First-principles data

1. SnSe5 (C2/m): r2SCAN+rVV10 cell volume per atom 25 Å3/atom
2. Ti5AlGeSi8 (P-1), (001)-oriented surface: RPBE energy of nitrogen adsorption with the revised Perdew–Burke–Ernzerhof (RPBE) functional -0.61 eV
3. ZrBr2 (zirconium dibromide) (P63/mmc): HSE06+D3 theoretical energy band gap 1.0 eV
4. Ca4TlN (Cmcm), neutral N vacancy, N-rich: r2SCAN+rVV10 E_f 3.7 eV
5. Ag3InF6 (R-3): r2SCAN+rVV10, averaged at 300 K mean hole effective mass mh* 19.86 m_0
6. anti-Ruddlesden-Popper Sr4Sb2O (I4/mmm): r2SCAN density 4.72 g/cm³, energy above the convex hull of competing phases -72 meV atom⁻¹, cohesive energy 3.98 eV/atom
7. Na2HgGeO4 (C2/c): r2SCAN cell volume per atom 15 Å3/atom
8. Ba2CeO4 (I4/mmm): r2SCAN incompressibility 96 GPa
9. Ge2P2S6 (R-3): HSE06 theoretical direct band gap 2.43 eV
10. Zn2SnSiP4 (I-4): HSE06 theoretical energy band gap 1.9 eV
11. CuCrO4 (copper(II) chromate) (Cmcm): r2SCAN formation energy -1.4 eV/atom
12. Nb3Al2C2 (I4/mmm): r2SCAN theoretical energy band gap 0.0 eV
13. CuMn2AlO6 (C2/c): r2SCAN+U incompressibility 103 GPa
14. Ba(PF6)2 (barium hexafluorophosphate) (P-4m2), (001)-oriented surface: r2SCAN+rVV10 surface energy per unit area 0.1 J/m²
15. CaBiZnVO6 (P21/m): r2SCAN incompressibility 81 GPa
16. HfNiB (Pnma), (210)-oriented surface, NM calculation: r2SCAN work function Φ 4.2 eV
17. HgTi3S4 (P2): r2SCAN formation energy -1.4 eV/atom
18. Cs2AgTaTe4 (Fddd): r2SCAN+rVV10 cell volume per atom 40 Å3/atom
19. GdBiO3 (R-3): r2SCAN cell volume per atom 16 Å3/atom
20. YB3O6 (yttrium metaborate) (C2/c): r2SCAN incompressibility 92 GPa
21. W2O5 (tungsten pentoxide) (P-1): r2SCAN theoretical energy band gap 0.0 eV
22. Cs2Hg (P-3m1): r2SCAN magnetization M 0.0 Bohr magnetons per atom
23. AgGePH3Br3 (R3m): HSE06 theoretical direct band gap 2.26 eV, density 3.48 g/cm³
24. TaNiTe2 (Pmna): r2SCAN cell volume per atom 24 Å3/atom